Calculated properties

At the MACE-MPA-0 (machine-learned potential) level, AuSrP(100) [#119] (4.3 Å slab) shows a surface energy of 0.7 J/m^2.